DFT results

Crystal, Theory, Remark, Result
"TiC-gated GaN with a 10-monolayer nitride barrier (layer sequence 8×Al, 2×Ga) and In in channel monolayer 5 at strain ε = +0.5%", PBE, planes in order from the GaN, 2DEG sheet density 5.36 10¹²/cm²; min. buckling of a nitride atomic layer 0.58 Å; 2D electron gas depth 10.2 Å; intersubband spacing 0.902 eV
"NbN on eleven AlN monolayers on GaN at a strain of +0%, with In located in channel plane 4", PBE, planes in order from the GaN, 2DEG sheet density 30.2 10¹²/cm²; mean barrier height ⟨ΦB⟩ 1.57 eV; min. buckling of a nitride atomic layer 0.57 Å; 2D electron gas depth 7.77 Å; intersubband spacing 1.00 eV